DFT results

Calculations on interstitial H near the interface of nitrided SiO2 on 4H-SiC(11-20) (1.5 Å into the 4H-SiC from interface 2, bonded to 1 N at charge +1, bonded to 2 Si at charge -1) with HSE06 (remark: one site in one model; a metastable level; this method missed its lab check; includes rebonding) yield a fixed-geometry 0 → +1 level above the valence-band edge of 4H-SiC of 0.46 eV, an E(q = +1, geometry of q = 0) − E(q = +1, relaxed geometry) of 1.63 eV and a ΔQ (+1/0) of 6.9 amu^½ Å.